When nitrogen substituting for oxygen in amorphous InGaZnO4 (EF = E_CBM, μ referenced to ½N2 and ½O2) is calculated with DD-PBE0 (remark: a learned potential made the glass; not checked against measurements, and a related check on crystals missed), the standard deviation over sites of the formation energy (charge +1) is 0.42 eV and the standard deviation over sites of the formation energy (charge -1) is 0.21 eV. We ran DFT-HSE06 on Cl_O in amorphous In-Ga-Zn-O (In:Ga:Zn = 10:1:1) (EF = E_CBM, μ referenced to ½Cl2 and ½O2) (remark: a learned potential made the glass; not checked against measurements; the sites that gave a value needn't be typical; some sites trap no further electrons; some of its traps are shallow in r2SCAN, and may ionise in a larger cell) and found that its standard deviation over sites of the formation energy (charge -1) is 0.57 eV. When fluorine substituting for oxygen in amorphous indium zinc oxide with In:Zn = 1:1 (EF = E_CBM, μ referenced to ½F2 and ½O2) is calculated with DFT-r2SCAN (remark: a learned potential made the glass; not checked against measurements; some sites trap no further electrons), the standard deviation over sites of the formation energy (charge +1) is 0.22 eV. When an O vacancy holding one H in amorphous In-Zn oxide (In:Zn = 1:3) (Fermi level at the conduction band minimum, against ½O2 and ½H2) is calculated with DD-PBE0 (remark: a learned potential made the glass; not checked against measurements), the standard deviation over sites of the formation energy (charge +1) is 0.35 eV.